PBEsol run on Sc3GaAl2N6 [P-3m1], neutral Ga-on-Sc antisite (site 2 of 2), 48-atom cell, from the pure elements finished: ΔE_f = 3.8 eV
PBEsol run on tantalum carbide (TaC) [#194], neutral point defect V_C, 36-atom simulation cell, Ta-rich chemical potentials finished: ΔE_f = 1.3 eV
mBEEF run on Sc4Rh7Ge6 [Im-3m], Bi substituting for Ge, 16.7% Bi finished: DOS near E_F (about ±0.4 eV) = 0.378 states/eV per atom
r2SCAN run on CdZn₂SeTe₂ [#21], point defect As_Se, 1 in every 4 substituted finished: unit-cell parameter a = 4.254 Å, b lattice parameter = 7.441 Å, lattice parameter c = 9.745 Å, average nearest-neighbor distance at the 4-coordinate dopant site = 2.480 Å, change in average atomic volume = -0.415 %
PBEsol run on hexagonal Laves phase Be₂W, point defect Zr_W, 1 in every 12 substituted finished: substitution energy E_sub = 1.3 eV
r2SCAN run on ScMoO₂ [#166], (11-20) surface plane, d_slab = 9.1 Å (remark: doubtful: a missing or small moment may come from starting with too little spin, or none) finished: DOS near E_F (about ±0.2 eV) = 0.443 states/eV per atom
rev-vdW-DF2 run on HfZrCS [#164], neutral point defect V_S, 32-atom cell, chemical potentials of the pure elements (remark: doubtful: it includes the strain energy of another functional's geometry) finished: ΔE_f = 4.7 eV
rVV10 run on MgSn₂As₂ [#166], (11-20) surface plane, d_slab = 6.1 Å finished: ionization energy = 4.4 eV
LDA run on Ta₂Al₃ [#43], (100) surface plane, d_slab = 4.6 Å finished: electron work function = 4.7 eV
r2SCAN run on ordered Cd₀.₂Zn₀.₈O [#119] finished: unit-cell parameter a = 3.275 Å, lattice parameter c = 23.46 Å
PBEsol run on Ca₃Pt₇Al₂ [#12], neutral point defect V_Ca (20-fold site), supercell size: 36 atoms finished: DOS near E_F (about ±0.4 eV) = 0.458 states/eV per atom
optPBE-vdW run on Y₆Zn₅Al [#65], (010) surface plane, d_slab = 7.5 Å (remark: doubtful: it includes the strain energy of another functional's geometry) finished: surface energy per unit area = 1.1 J m-2
r2SCAN run on iron(II) molybdate (FeMoO₄) [#216], point defect W_Mo, 1 in every 4 substituted (remark: doubtful: the run may have ended in a false, metastable or unconverged electronic or spin state) finished: DOS near E_F (about ±0.4 eV) = 0.348 states/eV per atom, spin polarization P close to the Fermi level = -100 %
PBEsol run on TaIrO₄ [#12], (100) surface plane, d_slab = 11.9 Å finished: ionization energy = 6.3 eV
v2-sregTM run on CrTaC₂ [#123], (110) surface plane, d_slab = 8.6 Å finished: DOS near E_F (about ±0.2 eV) = 0.568 states/eV per atom, spin polarization P close to the Fermi level = 55.11 %, largest local spin magnetic moment μ_spin = 2.167 μ_B
vdW-DF2 run on indium disilicate (In₂Si₂O₇) [#12], point defect Zn_In, 1 in every 6 substituted finished: M_tot per cell = 0.953 μ_B, largest local spin magnetic moment μ_spin = 0.153 μ_B
r2SCAN run on Ir₄Co [#166] finished: second-order elastic constant C13 = 165.3 GPa, second-order elastic constant C33 = 634.7 GPa, second-order elastic constant C44 = 169.8 GPa, largest local spin magnetic moment μ_spin = 1.959 μ_B, ν_VRH = 0.248, polycrystalline P-wave velocity = 5.492 km/s
r2SCAN run on Pt₃In₈Ga [#221] finished: DOS near E_F (about ±0.4 eV) = 0.319 states/eV per atom
r2SCAN run on Ge₉Si₅ [#8], point defect P_Ge (site 2 of 9), 1 in every 27 substituted finished: computed maximum gap around the Fermi energy = 0.363 eV, computed ε(lowest unoccupied) − ε(highest occupied) = 0.000 eV
PBEsol run on Ti₃Cu₂ [#139] finished: cell volume per atom = 14 Å^3/atom
PBEsol run on Mg₃IrO₆ [#148], point defect Pt_Ir (site 2 of 2), 1 in every 4 substituted (remark: not the ground state) finished: spin polarization P close to the Fermi level = 12.19 %
r2SCAN run on Y2IrPd3Ga4 [P-4m2] finished: DOS near E_F (about ±0.4 eV) = 0.518 states/eV per atom
r2SCAN run on Sr₃AlGaAs₄ [#5] finished: conduction-band effective mass = 0.40 mₑ
LDA run on ordered MgSe₀.₅Te₀.₅ [#156] (remark: doubtful: it includes the strain energy of another functional's geometry) finished: formation energy = -1.0 eV per atom
r2SCAN run on NiPtBi₂O₈ [#10], point defect Sb_Bi, 1 in every 4 substituted (remark: doubtful) finished: substitution energy E_sub = -2.2 eV
rVV10 run on IrSnS₄ [#10], two-dimensional (2D) nanosheet, thickness 1 layer finished: DOS near E_F (about ±0.2 eV) = 0.937 states/eV per atom
EAM (force field) run on TiTa4W5 [P4/mmm] (remark: without LO-TO splitting) finished: maximum zone-center phonon frequency (no LO-TO splitting) = 249 1/cm
PBEsol run on AlB2-type titanium diboride [#191], point defect Lu_Ti, 1 in every 8 substituted finished: DOS near E_F (about ±0.4 eV) = 0.136 states/eV per atom
HISS run on KCuTe [#187], neutral point defect V_Cu, supercell size: 24 atoms finished: computed ε(lowest unoccupied) − ε(highest occupied) = 0.000 eV
PBEsol run on AgIn₅, (110)-oriented film, with a thickness of about 9 Å finished: electron work function = 4.1 eV
TM run on TaWReS₆, point defect Cl_S (next to 1 Re and 2 W) in a sheet, 1 in every 30 substituted (remark: doubtful) finished: computed maximum gap around the Fermi energy = 0.659 eV
SevenNet-l3i5 (machine-learned potential) run on V4Cr3 [Cm], (010) surface, 5.8 Å film finished: surface energy per unit area = 3.0 J m-2